First-principles data

compound	system	functional	net spin moment of the cell [μB]	largest spin moment on one atom [μB]
cubic Na3SbSe4	phosphorus atom occupying a selenium lattice site, 1 out of 16	PBE+D3(BJ)	1	0.683